crystal & symmetry & case & method & remark & result \\
\hline
4H-SiC & P63mc & vanadium (V, which isn't a vacancy) on Si's site next to a vacancy of C, 4H polytype, charge +2, spin 1/2, on the hexagonal site of C and the quasi-cubic site of Si, about Cs symmetry, nucleus: Si with 4 C at 1.88 to 1.90 Å, 3.23 Å from the atom with the most spin, mean of 2 alike & PBEsol on HSE06 geometries & the isotropic part lacks core polarization & isotropic ²⁹Si hyperfine coupling a -13.0 MHz; axial ²⁹Si hyperfine coupling b (A∥ = a + 2b) -0.92 MHz \\
reaction Ru(EtCp)(dmpd)* → Ru(dmpd)* + (EtCp)* on Ru(10-15) precovered with 11.8 H per nm² & - & 1.69 nm² cell, dmpd: 2,4-dimethylpentadienyl & RPBE//rev-vdW-DF2 & the barrier may be far too high, as the path may not begin at the reactant's lowest pose; DFT didn't follow the whole path; the reactant is unbound in this method, so this means little & activation barrier from the adsorbed reactant 1.88 eV \\
initially bare tetragonal SrTiO3(001), SrO-ended, after replacing 2.5 O per nm² by 2 Cl each & - & reaction O(surface) + Cl2(g) → 2 Cl(surface) + 1/2 O2(g), 1.21 nm² cell & rev-vdW-DF2//r²SCAN+rVV10 & not checked against measurements; a rebuilt layer, which a real surface needn't reach & mean reaction energy (from zero up to this coverage) -2.20 eV \\
Co(0001) (clean surface) & - & C atom (in C6H18N3Ti; bonded to 3 H and N; one of 6 alike) of the adsorbed product of the step Ti(NMe2)4 → Ti(NMe2)3* + NMe2*, surface coverage 1.19 nm⁻² & r²SCAN ΔSCF on r²SCAN+rVV10 geometries & its lab check passed, but had no case like this; the product may have lower forms; the hole is probably overscreened in this small cell; a charge-transfer final state, so the main line may lie higher & core-level C 1s binding energy (from the Fermi level, calibrated to one measured line) 286.06 eV \\